Calculated properties

PBE0-D3(BJ) on r2SCAN+rVV10 geometries predicts that the reaction Si-O + HF → Si-F + H-O of one molecule with one Si-O bond in B-doped silica glass with B/Si = 4/15 (simulated as Si30B8O72) (one scissile bond of 1.62 Å selected for a low-lying transition state, with 4 O around the target Si and 2 Si around the leaving O, whose other bond is at 130° to it) (remark: barely checked against measurements; the glass is a bond-switching model; probably about 0.2 eV too low, to judge by coupled cluster on molecules; the attacked bond doesn't fully break) has a transition-state energy (relative to the free gas and the empty glass) of 0.80 eV and an activation barrier (from the molecule's lowest state beside the bond) of 1.11 eV.
HSE06-D3(BJ)//r2SCAN+rVV10 predicts that the reaction Hf(NMe2)4 → HfC8H24N4(H)* (in which the surface's O-H bond parts, with what it took from the surface in brackets; Hf(NMe2)4 = tetrakis(dimethylamido)hafnium) at a full inhibitor layer of (dimethylamino)trimethylsilane (bound by SiMe3(NMe2) + H* → SiC3H9* + C2H7N; 2.5 per nm²), less one molecule per cell, on amorphous HfO2 film surface with an areal OH density of 6.7/nm² (supercell area of 1.19 nm²) (remark: not checked against measurements; from a constrained structure, not a true saddle; one patch of a glass that a learned potential made) has a transition-state energy (relative to the separated reactants) of -0.95 eV, an activation barrier (from the adsorbed state) of 0.30 eV and a shift of the transition-state energy by the inhibitor (inhibited less uninhibited surface, each at its best site) of 1.52 eV.